With DFT (r2SCAN), we obtain for N bound to the V vacancy in AlV₂C (P6₃/mmc, no. 194) (nitrogen with 3 Al and 2 V in its coordination shell) (remark: rough, from a coarse k-mesh) a relaxation volume of 2.6 Å3.
Calculations on Al on Y's site next to interstitial O in cubic Y2O3 (Ia-3) (in its lowest form at each charge) with DD-r2SCAN (remark: not checked against measurements) yield a relaxation volume ΔV_rel of the +2 charge state, Fermi energy at the valence band edge of -4.1 Å3, a relaxation volume (charge state +2, electron reservoir at the CBM) of 5.2 Å3, a min. slope of formation energy vs. (001) biaxial tensile strain across orientational variants of the defect, q = +2, E_F = VBM of -40 meV/%, a max. slope of formation energy vs. (001) biaxial tensile strain across orientational variants of the defect, q = +2, E_F = VBM of 184 meV/%, a minimum ∂E_form/∂ε over orientations, uniaxial tension along [110] with lateral relaxation, charge state +2, Fermi level at E_v of -40 meV/% and a max. dE_f/dε over orientations (uniaxial stress ∥ [110], tensile ε > 0, q = +2, E_F = E_VBM) of 103 meV/%.
With hybrid DFT (HSE06), we obtain for Ga-site Zn (Zn_Ga) in zinc-blende GaSb (F4̄3m, no. 216) (charge-state-specific ground-state geometry) (remark: not checked against measurements) a relaxation volume ΔV_rel of the -1 charge state, Fermi energy at the valence band edge of -2.0 Å3, a relaxation volume (charge state -1, electron reservoir at the CBM) of -26.5 Å3, a ∂E^f/∂ε_biax, (001) plane, tensile ε > 0, q = -1, E_F = VBM of 8 meV/% and a slope of defect formation energy vs. tensile strain, uniaxial stress along [110], charge -1, Fermi level at the valence band edge of 4 meV/%.
With DFT (r2SCAN), we obtain for interstitial He in NiAl (Pm-3m) (another low site, He next to 2 Ni and 4 Al, 1.43 Å from the nearest ideal Ni site) (remark: rough, from a coarse k-mesh) a relaxation volume of 9.7 Å3.
Calculations on O-site Se (Se_O) in wurtzite ZnO (charge-state-specific ground-state geometry) with HSEsol (remark: not checked against measurements) yield a relaxation volume ΔV_rel of the +2 charge state, Fermi energy at the valence band edge of 21.2 Å3, a relaxation volume (charge state +2, electron reservoir at the CBM) of 25.9 Å3, a ∂E^f/∂ε_biax, (001) plane, tensile ε > 0, q = +2, E_F = VBM of -282 meV/%, a minimum ∂E_form/∂ε over orientations, uniaxial tension along [100] with lateral relaxation, charge state +2, Fermi level at E_v of -90 meV/% and a max. dE_f/dε over orientations (uniaxial stress ∥ [100], tensile ε > 0, q = +2, E_F = E_VBM) of -71 meV/%.
With hybrid DFT (HSE06), we obtain for a He interstitial (Heᵢ) in cubic Sc₂O₃ (ground-state configuration along the migration path) (remark: not checked against measurements) a relaxation volume of the defect with charge 0 of 2.7 Å3.
Calculations on the Sn-vacancy pair (Sn_In–V_Ga) in CuAu-I ordered In₀.₅Ga₀.₅As (ordered alloy, lowest-energy configuration for each charge state) with hybrid DFT (HSE06) (remark: not checked against measurements) yield a relaxation volume ΔV_rel of the -2 charge state, Fermi energy at the valence band edge of -14.7 Å3, a relaxation volume (charge state -2, electron reservoir at the CBM) of -48.0 Å3, a ∂E^f/∂ε_biax, (001) plane, tensile ε > 0, q = -2, E_F = VBM of 95 meV/%, a min. dE_f/dε over orientations (uniaxial stress ∥ [100], tetragonal cell, tensile ε > 0, q = -2, E_F = E_VBM) of 45 meV/% and a formation energy change per unit tensile strain under uniaxial stress along [100] (tetragonal axes), highest value over orientations, q = -2, E_F at the valence band maximum of 48 meV/%.
Calculations on N on O's site next to Sc on Zr's site in monoclinic ZrO2 (P21/c) (in its lowest form at each charge) with DFT (r2SCAN) (remark: the spin is unsure; not checked against measurements) yield a relaxation volume ΔV_rel of the +2 charge state, Fermi energy at the valence band edge of 0.7 Å3, a relaxation volume (charge state +2, electron reservoir at the CBM) of 0.9 Å3, a ∂E^f/∂ε_biax, (001) plane, tensile ε > 0, q = +2, E_F = VBM of 2 meV/% and a slope of defect formation energy vs. tensile strain, uniaxial stress along [100], charge +2, Fermi level at the valence band edge of -16 meV/%.
With DFT (r2SCAN), we obtain for the In-vacancy pair (In_Ge–V_Ge) in diamond-cubic Ge (charge-state-specific ground-state geometry) a relaxation volume of the defect with charge 0 of -16.0 Å3, a (dE_f/dε_∥)_min over orientations, (001) biaxial strain, tension positive, q = 0 of 76 meV/%, a maximum dE_f/dε over defect orientations for biaxial tensile strain in the (001) plane, charge state 0 of 102 meV/%, a strain derivative of the defect formation energy for uniaxial stress along [110] (tensile strain positive), charge state 0, minimum over defect orientations of -25 meV/% and a rate of change of the formation energy with uniaxial-stress tensile strain along [110], q = 0, highest value over orientations of 99 meV/%.
With DD-r2SCAN, we obtain for the N-Te pair (N_Si–Te_Si) in diamond cubic Si (Fd3̄m, no. 227) (charge-state-specific ground-state geometry) a relaxation volume ΔV_rel of the +1 charge state, Fermi energy at the valence band edge of -9.2 Å3, a relaxation volume (charge state +1, electron reservoir at the CBM) of -11.9 Å3, a ∂E^f/∂ε_biax, (001) plane, tensile ε > 0, q = +1, E_F = VBM of 72 meV/%, a minimum ∂E_form/∂ε over orientations, uniaxial tension along [110] with lateral relaxation, charge state +1, Fermi level at E_v of -46 meV/% and a max. dE_f/dε over orientations (uniaxial stress ∥ [110], tensile ε > 0, q = +1, E_F = E_VBM) of 113 meV/%.
Calculations on the Mn-P pair (Mn_Ga–P_N) in hexagonal GaN (charge-state-specific ground-state geometry) with DD-r2SCAN (remark: not checked against measurements) yield a relaxation volume of the defect with charge 0 of 14.4 Å3, a slope of the defect formation energy versus biaxial strain in the (001) plane (tensile positive) for charge state 0 of -403 meV/% and a slope of defect formation energy vs. axial tensile strain, uniaxial stress in the [100] direction, q = 0 of -136 meV/%.
Calculations on a Ca interstitial (Caᵢ) in theta-Al₂O₃ (ground-state configuration along the migration path) with hybrid DFT (HSE06) (remark: not checked against measurements) yield a relaxation volume ΔV_rel of the +2 charge state, Fermi energy at the valence band edge of 19.0 Å3 and a relaxation volume (charge state +2, electron reservoir at the CBM) of 33.5 Å3.
Calculations on Ga-site Nb (Nb_Ga) in zinc-blende GaP (F4̄3m, no. 216) (charge-state-specific ground-state geometry) with DFT (r2SCAN) (remark: not checked against measurements) yield a relaxation volume of the defect with charge 0 of 7.8 Å3, a slope of the defect formation energy versus biaxial strain in the (001) plane (tensile positive) for charge state 0 of -49 meV/% and a slope of defect formation energy vs. axial tensile strain, uniaxial stress in the [110] direction, q = 0 of -24 meV/%.
Calculations on Hf on Si's site next to interstitial O in alpha-quartz SiO2 (P3221) (in its lowest form at each charge) with DFT (r2SCAN) (remark: not checked against measurements) yield a relaxation volume ΔV_rel of the -1 charge state, Fermi energy at the valence band edge of 31.6 Å3 and a relaxation volume (charge state -1, electron reservoir at the CBM) of 16.7 Å3.
With hybrid DFT (HSE06), we obtain for the Al-vacancy pair (Al_Si–V_C) in β-SiC (charge-state-specific ground-state geometry) (remark: not checked against measurements) a relaxation volume ΔV_rel of the +1 charge state, Fermi energy at the valence band edge of 1.5 Å3, a relaxation volume (charge state +1, electron reservoir at the CBM) of 1.1 Å3, a ∂E^f/∂ε_biax, (001) plane, tensile ε > 0, q = +1, E_F = VBM of -29 meV/%, a minimum ∂E_form/∂ε over orientations, uniaxial tension along [110] with lateral relaxation, charge state +1, Fermi level at E_v of -23 meV/% and a max. dE_f/dε over orientations (uniaxial stress ∥ [110], tensile ε > 0, q = +1, E_F = E_VBM) of -7 meV/%.
Calculations on the Y-O pair (Y_La–Oᵢ) in hexagonal La₂O₃ (P3̄m1, no. 164) (charge-state-specific ground-state geometry) with DD-r2SCAN (remark: not checked against measurements) yield a relaxation volume ΔV_rel of the -2 charge state, Fermi energy at the valence band edge of 16.8 Å3, a relaxation volume (charge state -2, electron reservoir at the CBM) of 15.8 Å3, a ∂E^f/∂ε_biax, (001) plane, tensile ε > 0, q = -2, E_F = VBM of -101 meV/%, a minimum ∂E_form/∂ε over orientations, uniaxial tension along [100] with lateral relaxation, charge state -2, Fermi level at E_v of -26 meV/% and a max. dE_f/dε over orientations (uniaxial stress ∥ [100], tensile ε > 0, q = -2, E_F = E_VBM) of -6 meV/%.
Calculations on Se on As's site next to interstitial H in zinc-blende GaAs (F-43m) (in its lowest form at each charge) with DD-r2SCAN yield a relaxation volume of the defect with charge 0 of 7.5 Å3, a slope of the defect formation energy versus biaxial strain in the (001) plane (tensile positive) for charge state 0 of -40 meV/%, a strain derivative of the defect formation energy for uniaxial stress along [110] (tensile strain positive), charge state 0, minimum over defect orientations of -27 meV/% and a rate of change of the formation energy with uniaxial-stress tensile strain along [110], q = 0, highest value over orientations of -13 meV/%.
With hybrid DFT (HSE06), we obtain for the N-Sr pair (N_O–Sr_Hf) in baddeleyite-type HfO₂ (charge-state-specific ground-state geometry) (remark: not checked against measurements) a relaxation volume ΔV_rel of the +2 charge state, Fermi energy at the valence band edge of 12.6 Å3 and a relaxation volume (charge state +2, electron reservoir at the CBM) of 12.7 Å3.
Calculations on C bound to the Zr vacancy in ZrSi₂ (Cmcm, no. 63) (carbon with 3 Si and 1 Zr in its coordination shell) with DFT (r2SCAN) (remark: rough, from a coarse k-mesh) yield a relaxation volume of -2.4 Å3.
Calculations on the B-N pair (B_Si–N_O) in sinoite (Si₂N₂O) (charge-state-specific ground-state geometry) with hybrid DFT (HSE06) (remark: not checked against measurements) yield a relaxation volume ΔV_rel of the -1 charge state, Fermi energy at the valence band edge of -4.1 Å3 and a relaxation volume (charge state -1, electron reservoir at the CBM) of -13.4 Å3.
With DFT (r2SCAN), we obtain for Ti on Hf's site next to interstitial H in HfSiO4 (I41/amd) (in its lowest form at each charge) (remark: not checked against measurements) a relaxation volume of the defect with charge 0 of 0.4 Å3.
With hybrid DFT (HSE06), we obtain for the La-Ta pair (La_Zr–Ta_Hf) in ordered Hf₀.₅Zr₀.₅O₂ (Pc, no. 7) (ordered alloy, lowest-energy configuration for each charge state) (remark: not checked against measurements) a relaxation volume of the defect with charge 0 of 10.3 Å3, a slope of the defect formation energy versus biaxial strain in the (001) plane (tensile positive) for charge state 0 of -193 meV/% and a slope of defect formation energy vs. axial tensile strain, uniaxial stress in the [100] direction, q = 0 of -58 meV/%.
Calculations on the Ge-Ge pair (Ge_Al–Ge_Al) in 2H-AlN (charge-state-specific ground-state geometry) with hybrid DFT (HSE06) (remark: the pair may not be bound; not checked against measurements) yield a relaxation volume ΔV_rel of the +2 charge state, Fermi energy at the valence band edge of 1.7 Å3, a relaxation volume (charge state +2, electron reservoir at the CBM) of 15.7 Å3, a ∂E^f/∂ε_biax, (001) plane, tensile ε > 0, q = +2, E_F = VBM of 189 meV/% and a slope of defect formation energy vs. tensile strain, uniaxial stress along [100], charge +2, Fermi level at the valence band edge of 67 meV/%.
Calculations on the C-W pair (C_O–W_In) in bixbyite In₂O₃ (charge-state-specific ground-state geometry) with hybrid DFT (HSE06) (remark: not checked against measurements) yield a relaxation volume ΔV_rel of the +1 charge state, Fermi energy at the valence band edge of -1.2 Å3, a relaxation volume (charge state +1, electron reservoir at the CBM) of 4.8 Å3, a ∂E^f/∂ε_biax, (001) plane, tensile ε > 0, q = +1, E_F = VBM of 13 meV/%, a minimum ∂E_form/∂ε over orientations, uniaxial tension along [110] with lateral relaxation, charge state +1, Fermi level at E_v of -13 meV/% and a max. dE_f/dε over orientations (uniaxial stress ∥ [110], tensile ε > 0, q = +1, E_F = E_VBM) of 21 meV/%.